First-principles data

* CeS2Cl2 (space group C2/m): r2SCAN+rVV10 shifted to the HSE06 gap refractive index n along [010] at λ = 589 nm 2.70, RI at 589 nm (11° from the c axis) 2.35, index of refraction at 34° to the a-axis for a wavelength of 589 nm 2.45
* RaCeCuS<sub>3</sub> (space group Cmcm): r2SCAN+rVV10 shifted to the HSE06 gap RI at 589 nm (along a) 2.35, refractive index n along [010] at λ = 589 nm 2.26, RI at 589 nm (along c) 2.36
* AgMoSbO<sub>6</sub> (space group P-31c): r2SCAN shifted to the HSE06 gap refractive index for 589 nm light polarised normal to the c axis 3.00, RI at 589 nm (along c) 2.86
* Ba<sub>4</sub>O<sub>3</sub>F<sub>2</sub> (space group C2/m): r2SCAN shifted to the HSE06 gap principal refractive index at 589 nm (axis close to the bc-plane normal) 1.76, RI at 589 nm (7° from the c axis) 1.76, refractive index n along [010] at λ = 589 nm 1.77